Computed values

We ran DFT-PBEsol on ordered MgSn2S2.5Se0.5 in Pmm2 (on the lattice of Mg2Pb4S5Se) (remark: doubtful: the gap is so narrow that the bands may be crossed or inverted) and found that its theoretical direct band gap is 0.538 eV.